formula	system	theory	remark	nearest-neighbour distance from the molecule's Cl to surface Al [Å]	nearest-neighbour distance from the molecule's Mo to surface F [Å]	maximum relative elongation of the molecule's Mo–Cl bonds on adsorption [%]	net Bader charge on the adsorbed molecule [e]
amorphous Al$_2$O$_3$ with a surface F density of 7.2 nm⁻²	MoOCl4 adsorbed, in-plane cell area 1.11 nm²	r2SCAN+rVV10	includes a rearrangement of the surface; one patch of a glass that a learned potential made; the slab has a lower form	2.33	2.27	13	0.02